## Ca2ZrO4 [Pbam]
SevenNet-l3i5 (machine-learned potential) results
volume: 13.7 A^3/atom